Computed values

- Mg₂Zn₅Se₂Te₅ [R3m]: PBEsol ΔE_f -0.59 eV atom⁻¹
- BeZn3Se3Te [Pmm2]: r2SCAN ΔE_f -0.75 eV atom⁻¹
- Zr₄Si₂CN [P3̄m1]: PET-OMat-S (machine-learned potential) ΔE_f -1.00 eV atom⁻¹
- Li₂CuRh₃S₆ [R3̄]: RPA@r²SCAN ΔE_f -0.81 eV atom⁻¹